Calculated properties

(101) face of alpha-cristobalite SiO₂ carrying 4.9 hydroxyls per square nanometre as single silanols, C atom (in C8H19HfN2; bonded to H, N, C and Hf) of the adsorbed product of the step O-Hf(NEt2)3* → O-Hf(NEt2)(NEtCHMe)* + HNEt2 (earlier: Hf(NEt2)4 binds at O-H and loses NEt2 as HNEt2), surface coverage 0.61 nm⁻²
functional: r2SCAN on r2SCAN+rVV10 geometries
remark: the product may have lower forms
Bader charge on C in the ground state: -0.02 e
Q_Bader of C (final state, incl. core-hole charge): -0.81 e
extra electrons in the adsorbate's Bader volumes with the core hole relative to the ground state (overestimate of charge transfer): 0.13

Ru(0001)-p(2×2)-O (θ = 1/4, hcp sites), C atom (bonded to H and 2 C, and to Ru of the surface; one of 6 alike) of intact adsorbed benzene, surface coverage 0.99 nm⁻²
functional: r2SCAN on r2SCAN+rVV10 geometries
Bader charge on C in the ground state: -0.11 e
Q_Bader of C (final state, incl. core-hole charge): -1.22 e
extra electrons in the adsorbate's Bader volumes with the core hole relative to the ground state (overestimate of charge transfer): 0.84